Ba2SnSbN in R3m, (01-12) surface
functional: r2SCAN+rVV10
remark: may be polar
specific surface energy: 0.59 J/m2

HgGaAlSiAs4 in P222, (120) surface
functional: DFT-r2SCAN
specific surface energy: 0.65 J/m2

Ti5Ta7C8 in R3m, (0001) surface
functional: DFT-r2SCAN
specific surface energy: 3.02 J/m2

AgPbF3 (1 2 1) surface in Pnma, no. 62
functional: r2SCAN+rVV10
remark: perhaps lowered by a distortion
specific surface energy: 0.26 J/m2

(NO)(PF6) in P-1, no. 2, (0 0 1) face
functional: r2SCAN+rVV10
specific surface energy: 0.27 J/m2

Sr4Bi3Te in Im-3m, (110) surface
functional: r2SCAN+rVV10
specific surface energy: 0.40 J/m2

Sb12SiO20 (2 1 1) surface in I23, no. 197
functional: DFT-r2SCAN
specific surface energy: 0.32 J/m2

Y4ZrIr2 (1 1 0) surface in C2/c, no. 15
functional: DFT-r2SCAN
specific surface energy: 1.18 J/m2